Calculated properties

ωB97M-V/SMD//B3LYP-D4 predicts that the aqueous cleavage of the Ge-O bond of Ge(GeH3)3-OGeH3 (a cluster model of germanium's native oxide) by H2O2 (keeping its O-O bond) (direct mechanism with no adduct intermediate, 3 additional explicit waters, etchant concentration 1 mol/L) (remark: this method missed its lab check; rough, as its top isn't a saddle) has a Gibbs energy barrier at 25 °C (largest rise from the reactants or any minimum reached first) of 107.9 kJ/mol, a log10 of the Eyring rate per bond in s⁻¹ (25 °C, 1 mol/L of etchant) of -6.1 and a log10 of the second-order Eyring rate constant per bond in L mol⁻¹ s⁻¹ (25 °C, dilute limit) of -6.1. PBE0-D3(BJ)/SMD//B3LYP-D4 predicts that Si–N bond scission by aqueous HF/HCl in the SiN_x model cluster Si(NHSiH3)2(NH2)-NHSiH3 (3 more waters included explicitly, 1 mol dm⁻³ etchant with its components already associated, proceeds associatively) (remark: this method missed its lab check; ωB97M-V's Si-N barriers are far below those from measured etch rates) has a Gibbs energy barrier at 25 °C (largest rise from the reactants or any minimum reached first) of 31.2 kJ/mol and a log10 of the Eyring rate per bond in s⁻¹ (25 °C, 1 mol/L of preassociated etchant) of 7.3. ωB97M-V/C-PCM//B3LYP-D4 predicts that the wet-etch step in which HCl in water breaks the Sc-O bond of the Sc2O3 cluster model ScCl2(H2O)-OSc(OH)2(H2O) (etchant conc. 1 M, its parts pre-associated, 3 added explicit waters, alternate to the lowest path located, metal takes up the entering group first) (remark: this method missed its lab check; the metal has fewer neighbors than in many solids, so may react far more easily than its film; the metal may hold too few waters; ωB97M-V's barriers on metals are below measured ones; forms with a further bridge, which can be much lower, were left out) has a Gibbs energy barrier at 25 °C (largest rise from the reactants or any minimum reached first) of 71.3 kJ/mol. ωB97M-V/C-PCM//B3LYP-D4 gives the combined attack of HF and H3O⁺ on an Al(NH2)2(NH3)-NHAl(NH2)2(NH3) cluster representing AlN with Al–N bond rupture in aqueous medium (via initial addition of the incoming ligand to the metal, 1 M etchant as a preformed complex, 3 added explicit waters) (remark: this method missed its lab check; the metal has fewer neighbors than in many solids, so may react far more easily than its film; the metal may hold too few waters; ωB97M-V's barriers on metals are below measured ones; forms with a further bridge, which can be much lower, were left out) a Gibbs energy barrier at 25 °C (largest rise from the reactants or any minimum reached first) of 74.1 kJ/mol and a log10 of the Eyring rate per bond in s⁻¹ (25 °C, 1 mol/L of preassociated etchant) of -0.2. LC-ωPBE-D3(BJ)/SMD//B3LYP-D4 gives the aqueous cleavage of the Hf-O bond of Hf(OH)3-OHf(OH)3 (a cluster model of HfO2) by F⁻ (4 further explicit waters, etchant at 1 mol/L, a path on which the metal first binds the new group) (remark: this method missed its lab check; the metal has fewer neighbors than in many solids, so may react far more easily than its film; the metal may hold too few waters; ωB97M-V's barriers on metals are below measured ones; forms with a further bridge, which can be much lower, were left out) a Gibbs energy barrier at 25 °C (largest rise from the reactants or any minimum reached first) of 59.3 kJ/mol and a log10 of the Eyring rate per bond in s⁻¹ (25 °C, 1 mol/L of etchant) of 2.4. PBE0-D3(BJ)/SMD//B3LYP-D4 predicts that the aqueous cleavage of the Ge-Si bond of Ge(SiH3)2(OH)-SiH3 (a cluster model of SiGe) by HF2⁻ with NH4⁺ (3 further explicit waters, etchant at 1 mol/L, its parts already together, an alternative to the lowest path found, direct path with no adduct) (remark: this method missed its lab check; ωB97M-V's barriers for Ge and SiGe are far above those from measured etch rates) has a Gibbs energy barrier at 25 °C (largest rise from the reactants or any minimum reached first) of 154.1 kJ/mol. PBE0-D3(BJ)/SMD//B3LYP-D4 predicts that the aqueous cleavage of the Si-N bond of Si(NH2)2(OH)-NHSiH3 (a cluster model of silicon nitride) by F⁻ (1 further explicit water, etchant at 1 mol/L, associative path) (remark: this method missed its lab check; with so few waters the barrier may be far off; ωB97M-V's Si-N barriers are far below those from measured etch rates) has a Gibbs energy barrier at 25 °C (largest rise from the reactants or any minimum reached first) of 52.9 kJ/mol and a log10 of the Eyring rate per bond in s⁻¹ (25 °C, 1 mol/L of etchant) of 3.5. ωB97M-V/SMD//B3LYP-D4 gives the aqueous cleavage of the Si-O bond of SiF3-OSiH3 (a cluster model of SiO2) by water (helped by acetic acid) (3 further explicit waters, etchant at 1 mol/L, associative path) (remark: this method missed its lab check) a Gibbs energy barrier at 25 °C (largest rise from the reactants or any minimum reached first) of 28.2 kJ/mol, a log10 of the Eyring rate per bond in s⁻¹ (25 °C, 1 mol/L of etchant) of 7.9 and a log10 of the second-order Eyring rate constant per bond in L mol⁻¹ s⁻¹ (25 °C, dilute limit) of 7.9. r2SCAN-D4/SMD//B3LYP-D4 gives Si–Si bond scission by HF2⁻ in water for the silicon model cluster Si(OH)3–SiF3 (extra explicit waters: 3, etchant: 1 M, mechanism: associative) (remark: this method missed its lab check) a Gibbs energy barrier at 25 °C (largest rise from the reactants or any minimum reached first) of 28.4 kJ/mol and a log10 of the Eyring rate per bond in s⁻¹ (25 °C, 1 mol/L of etchant) of 7.8. LC-ωPBE-D3(BJ)/SMD//B3LYP-D4 gives the aqueous Sc(OH)F(H2O)-NHSc(OH)2(H2O) + HF2⁻ reaction (Sc–N cleavage, ScN cluster model) (explicit solvation by 3 further H2O, 1 mol dm⁻³ etchant, mechanism in which the metal first coordinates the new ligand) (remark: this method missed its lab check; the metal has fewer neighbors than in many solids, so may react far more easily than its film; the metal may hold too few waters; ωB97M-V's barriers on metals are below measured ones; forms with a further bridge, which can be much lower, were left out) a Gibbs energy barrier at 25 °C (largest rise from the reactants or any minimum reached first) of 48.7 kJ/mol and a log10 of the Eyring rate per bond in s⁻¹ (25 °C, 1 mol/L of etchant) of 4.3. PBE0-D3(BJ)/SMD//B3LYP-D4 gives Si-N bond breaking by H2O, with assistance from H3PO4, in the water-solvated Si(NH2)3-NHBH2 cluster model of SiBN (extra explicit waters: 3, etchant: 1 M, mechanism: associative) (remark: this method missed its lab check; probably overstates the barrier, as another protonated group would leave first; ωB97M-V's Si-N barriers are far below those from measured etch rates) a Gibbs energy barrier at 25 °C (largest rise from the reactants or any minimum reached first, even off the path) of 98.4 kJ/mol and a log10 of the Eyring rate per bond in s⁻¹ (25 °C, 1 mol/L of etchant) of -4.5. LC-ωPBE-D3(BJ)/SMD//B3LYP-D4 gives the aqueous cleavage of the Si-N bond of Si(NH2)F2-NHSiH3 (a cluster model of silicon nitride) by H2F3⁻ (3 further explicit waters, etchant at 1 mol/L, an alternative to the lowest path found, associative path) (remark: this method missed its lab check; rough, as a constrained structure stands in for a saddle; ωB97M-V's Si-N barriers are far below those from measured etch rates) a Gibbs energy barrier at 25 °C (largest rise from the reactants or any minimum reached first) of 53.8 kJ/mol. ωB97M-V/C-PCM//B3LYP-D4 predicts that the aqueous cleavage of the Si-Si bond of Si(SiH3)F2-SiH3 (a cluster model of silicon) by water (1 further explicit water, in pure water, direct path with no adduct) (remark: this method missed its lab check) has a Gibbs energy barrier at 25 °C (largest rise from the reactants or any minimum reached first) of 120.3 kJ/mol and a log10 of the Eyring rate per bond in s⁻¹ (25 °C, in pure water) of -8.3. PBE0-D3(BJ)/SMD//B3LYP-D4 predicts that the aqueous cleavage of the Si-O bond of Si(OH)3-OGa(OH)2(H2O) (a cluster model of a silicate of Ga) by HF (3 further explicit waters, etchant at 1 mol/L, associative path) (remark: this method missed its lab check; the metal has fewer neighbors than in many solids, so may react far more easily than its film; the metal may hold too few waters; forms with a further bridge, which can be much lower, were left out) has a Gibbs energy barrier at 25 °C (largest rise from the reactants or any minimum reached first) of 39.8 kJ/mol and a log10 of the Eyring rate per bond in s⁻¹ (25 °C, 1 mol/L of etchant) of 5.8. DLPNO-CCSD(T)/CBS//B3LYP-D4 plus ωB97M-V/SMD solvation predicts that the aqueous oxidation of the Si-H bond of SiH(OH)2-H by peracetic acid (3 further explicit waters, etchant at 1 mol/L, an alternative to the lowest path found, multistep oxidation) (remark: this method missed its lab check) has a Gibbs energy barrier at 25 °C (largest rise from the reactants or any minimum reached first) of 95.8 kJ/mol. LC-ωPBE-D3(BJ)/SMD//B3LYP-D4 predicts that the aqueous cleavage of the In-O bond of [In(OH)3-OSi(OH)3]⁻ (a cluster model of a silicate of In) by HF2⁻ (3 further explicit waters, etchant at 1 mol/L, a path on which the metal first binds the new group) (remark: this method missed its lab check; continuum solvation is poor at so high a charge; the metal has fewer neighbors than in many solids, so may react far more easily than its film; the metal may hold too few waters; ωB97M-V's barriers on metals are below measured ones; forms with a further bridge, which can be much lower, were left out) has a Gibbs energy barrier at 25 °C (largest rise from the reactants or any minimum reached first) of 18.9 kJ/mol and a log10 of the Eyring rate per bond in s⁻¹ (25 °C, 1 mol/L of etchant) of 9.5. r2SCAN-D4/SMD//B3LYP-D4 gives the wet chemical oxidation of the Ge-Si bond in SiGe (cluster model GeH2(OH)-SiH3) by ClO⁻ in water (explicit solvation by 3 extra waters, 1 molar etchant, oxidation in more than one elementary step) (remark: this method missed its lab check; only the oxidant's O transfer was searched, and its Cl transfer may be much faster; ωB97M-V's barriers for Ge and SiGe are far above those from measured etch rates) a Gibbs energy barrier at 25 °C (largest rise from the reactants or any minimum reached first) of 43.8 kJ/mol and a log10 of the Eyring rate per bond in s⁻¹ (25 °C, 1 mol/L of etchant) of 5.1. LC-ωPBE-D3(BJ)/SMD//B3LYP-D4 predicts that the aqueous oxidation of the Ge-Ge bond of Ge(OGeH3)3-GeH3 (a cluster model of germanium under its native oxide) by H2O2 (explicit solvation by 3 extra waters, 1 molar etchant, oxidation in more than one elementary step) (remark: this method missed its lab check; ωB97M-V's barriers for Ge and SiGe are far above those from measured etch rates) has a Gibbs energy barrier at 25 °C (largest rise from the reactants or any minimum reached first) of 142.4 kJ/mol and a log10 of the Eyring rate per bond in s⁻¹ (25 °C, 1 mol/L of etchant) of -12.2. ωB97M-V/SMD//B3LYP-D4 predicts that the aqueous cleavage of the Si-O bond of SiF3-OAl(OH)3⁻ (a cluster model of a silicate of Al) by water (helped by H3PO4) (extra explicit waters: 3, etchant: 1 M, mechanism: associative) (remark: this method missed its lab check; the vibrations don't confirm a saddle; the metal has fewer neighbors than in many solids, so may react far more easily than its film; the metal may hold too few waters; forms with a further bridge, which can be much lower, were left out) has a Gibbs energy barrier at 25 °C (largest rise from the reactants or any minimum reached first) of 37.0 kJ/mol and a log10 of the Eyring rate per bond in s⁻¹ (25 °C, 1 mol/L of etchant) of 6.3. ωB97M-V/C-PCM//B3LYP-D4 predicts that the oxidation of the Si–Si bond in the silicon cluster model Si(SiH3)2F-SiH3 by ClO⁻ in aqueous solution (alternative path (not the lowest found) via multi-step oxidation, 3 extra explicit waters, 1 M etchant) (remark: this method missed its lab check; rough, as a constrained structure stands in for a saddle; only the oxidant's O transfer was searched, and its Cl transfer may be much faster) has a Gibbs energy barrier at 25 °C (largest rise from the reactants or any minimum reached first) of 46.3 kJ/mol. ωB97M-V/SMD//B3LYP-D4 gives the HF-induced splitting of the Si–N bond in a water-solvated silicon nitride cluster (Si(OH)3-NHSiH3) (extra explicit waters: 6, etchant: 1 M, mechanism: associative) (remark: this method missed its lab check; ωB97M-V's Si-N barriers are far below those from measured etch rates) a Gibbs energy barrier at 25 °C (largest rise from the reactants or any minimum reached first) of 45.4 kJ/mol, a log10 of the Eyring rate per bond in s⁻¹ (25 °C, 1 mol/L of etchant) of 4.8 and a log10 of the second-order Eyring rate constant per bond in L mol⁻¹ s⁻¹ (25 °C, dilute limit) of 4.8. LC-ωPBE-D3(BJ)/SMD//B3LYP-D4 gives the Si–H oxidation reaction of SiF3-H with the ClO⁻ ion in aqueous solution (alternative path (not the lowest found) via multi-step oxidation, 3 extra explicit waters, 1 M etchant) (remark: this method missed its lab check; rough, as a constrained structure stands in for a saddle; only the oxidant's O transfer was searched, and its Cl transfer may be much faster) a Gibbs energy barrier at 25 °C (largest rise from the reactants or any minimum reached first) of 92.6 kJ/mol. PBE0-D3(BJ)/SMD//B3LYP-D4 gives aqueous Si-N acid hydrolysis of Si(NH2)2(OH)-NHSiH3 (SiN cluster model) with H3O⁺ (cluster-continuum, 1 added explicit waters, etchant at 1 M, addition–elimination via an adduct) (remark: this method missed its lab check; probably overstates the barrier, as another protonated group would leave first; with so few waters the barrier may be far off; ωB97M-V's Si-N barriers are far below those from measured etch rates) a Gibbs energy barrier at 25 °C (largest rise from the reactants or any minimum reached first) of 86.7 kJ/mol and a log10 of the Eyring rate per bond in s⁻¹ (25 °C, 1 mol/L of etchant) of -2.4. ωB97M-V/SMD//B3LYP-D4 gives the aqueous Ge(SiH3)3-SiH3 + NH2O⁻ reaction (Ge–Si cleavage, SiGe cluster model) (direct mechanism with no adduct intermediate, 3 additional explicit waters, etchant concentration 1 mol/L) (remark: this method missed its lab check; rough, as its top isn't a saddle; ωB97M-V's barriers for Ge and SiGe are far above those from measured etch rates) a Gibbs energy barrier at 25 °C (largest rise from the reactants or any minimum reached first) of 137.3 kJ/mol, a log10 of the Eyring rate per bond in s⁻¹ (25 °C, 1 mol/L of etchant) of -11.3 and a log10 of the second-order Eyring rate constant per bond in L mol⁻¹ s⁻¹ (25 °C, dilute limit) of -11.3.